We ran PBEsol on the copper indium selenide CuInSe2 in P-4m2, #115 and found that its formation energy is -0.41 eV per atom. As measured, CuInSe2 (I-42d) has a formation enthalpy of -200 kJ/mol.
We ran PBE on the potassium titanium tungsten oxide K2TiWO6 in P4/mmm, #123 (remark: doubtful: it includes the strain energy of another functional's geometry) and found that its formation energy is -2.39 eV per atom.
When the titanium tantalum aluminum carbide TiTaAlC in P63mc, #186 is calculated with r2SCAN, the formation energy is -0.77 eV per atom.
When TaSbO5 in I4mm, #107 is calculated with PBE, the formation energy is -1.70 eV per atom.